Computed values

compound & case & method & out-of-plane dipole change per cell at the transition state (relative to the surface before reaction, positive outwards) [e Å] & Hirshfeld atomic charge q(Si) of the reacting atom at the TS [e] & Hirshfeld atomic charge q(P) of the reacting atom at the TS [e] & Hirshfeld atomic charge q(F) of the reacting atom at the TS [e] & change in surface-normal dipole per cell with products adsorbed vs. the pre-reaction surface (outward positive) [e Å] \\
\hline
bare Si(100), with buckled dimers (p(2×2)) & etch step PF3(g) → F (on 1 Si) + PF2 (on 1 Si) (PF3 breaking its P-F bond), 1.18 nm² cell & r²SCAN+rVV10 & -0.05 & 0.11 & 0.40 & -0.12 & -0.15 \\